[RPBE ΔSCF on r²SCAN+rVV10 geometries] pristine ruthenium (0001) substrate, C atom (in C14H18Ru; bonded to 3 C) of reacted Ru(EtCp)2 (rearranged), adsorbate coverage of 0.99 per nm² (remark: not checked against measurements; other products may be lower): core-level C 1s binding-energy shift (relative to C bonded to 3 C and Ru in gaseous Ru(EtCp)2, after adding the adsorbate-free surface's work function) = -0.91 eV
[PBEsol ΔSCF on r²SCAN+rVV10 geometries] 2×1-reconstructed Si(100) slab with both atoms of every dimer singly F-terminated, C atom (bonded to 3 H and Al; C-Al 1.95 Å) of intact adsorbed AlMe3, adsorbate coverage of 0.85 per nm² (remark: not checked against measurements; at best metastable, as a reacted form is lower): shift in C 1s binding energy from that of C bonded to 3 H and Al in gaseous trimethylaluminum (TMA) = -1.03 eV
[r²SCAN ΔSCF on r²SCAN+rVV10 geometries] Pt(111)-(2×2)-O (θ = 1/4, fcc sites), C atom (in C9H15Pt; bonded to 3 H and Pt; 5.1 Å above the adsorbate-free surface's top heavy atom) of the adsorbed product of the step Pt(MeCp)Me3 → C9H15Pt* + H* (Pt(MeCp)Me3 dissociates at a C-H bond of the ring's methyl), adsorbate coverage of 0.94 per nm² (remark: not checked against measurements; the program warned about the relaxation's electronic state; the product may have lower forms; a charge-transfer final state, so the main line may lie higher): C 1s binding energy plus the adsorbate-free surface's work function, minus the 1s binding energy of C bonded to 3 H and Pt in gas-phase Pt(MeCp)Me3 = 0.43 eV, final-state (screening) part of the C 1s shift (relative to C bonded to 3 H and Pt in gaseous Pt(MeCp)Me3, after adding the adsorbate-free surface's work function) = -2.07 eV
[r²SCAN ΔSCF on r²SCAN+rVV10 geometries] α-cristobalite SiO₂(101) surface with 4.9 single silanol groups per nm², C atom (in C12H14Hf; bonded to 3 H and C; one of 2 alike) of the adsorbed product of the step O-Hf(MeCp)2(OMe)* + H → O-Hf(MeCp)2* + MeOH (earlier: Hf(MeCp)2Me(OMe) binds at O-H and loses Me as CH4), adsorbate coverage of 0.61 per nm² (remark: not checked against measurements; the product may have lower forms): core-level C 1s binding-energy shift (relative to C bonded to 3 H and C in gaseous Hf(MeCp)2Me(OMe)) = -0.30 eV, initial-state part of the C 1s shift (relative to C bonded to 3 H and C in gaseous Hf(MeCp)2Me(OMe)) = 0.35 eV
[r²SCAN ΔSCF on r²SCAN+rVV10 geometries] clean (1̄11) face of ZrO₂ in the monoclinic phase, C atom (bonded to 2 O and C, and to O of the surface) of intact adsorbed EtCOOH, adsorbate coverage of 0.75 per nm² (remark: not checked against measurements; at best metastable, as a reacted form is lower; a bond of the surface opens): C 1s binding energy shift referenced to gas-phase C2H5COOH (C bonded to 2 O and C) = -0.90 eV, initial-state part of the C 1s shift (relative to C bonded to 2 O and C in gaseous EtCOOH) = 1.18 eV, final-state (screening) part of the C 1s shift (relative to C bonded to 2 O and C in gaseous EtCOOH) = -2.08 eV
[HSE06 ΔSCF on r²SCAN+rVV10 geometries] hydroxylated (1̄11) surface of monoclinic HfO₂ with 2.3 terminal and 2.3 bridging OH groups per nm², C atom (in C6H18N3Zr; bonded to 3 H and N; one of 6 alike) of reacted Zr(NMe2)4 (split into C6H18N3Zr (on Hf and O) and C2H7N (with H from the slab, with no bond to the surface)), adsorbate coverage of 0.76 per nm² (remark: not checked against measurements; other products may be lower): ΔBE C 1s vs. isolated Zr(NMe2)4 molecule (C bonded to 3 H and N, 8-atom average) = -0.16 eV
[RPBE ΔSCF on r²SCAN+rVV10 geometries] pristine aluminum (111) substrate, C atom (in C2H5; bonded to 3 H and C; one of 2 alike) of the adsorbed product of the step ZnEt* → Zn* + Et* (earlier: ZnEt2 dissociates at its bond to Et), adsorbate coverage of 0.91 per nm² (remark: not checked against measurements; the product may have lower forms): C 1s core-level shift vs. C bonded to 3 H and C in gaseous DEZ (adsorbate-free surface work function added) = -1.85 eV
[PBEsol ΔSCF on r²SCAN+rVV10 geometries] adsorbate-free β-Ga₂O₃(010), C atom (in C2H6Ga; bonded to 3 H and Ga; C-Ga 1.97 Å) of reacted GaMe3 (split into C2H6Ga (on O) and CH3 (on Ga)), adsorbate coverage of 0.73 per nm² (remark: not checked against measurements; the surface is metastable, as it has a lower form; other products may be lower): shift in carbon 1s binding energy from that of carbon bonded to 3 H and Ga in trimethylgallium vapour = 0.27 eV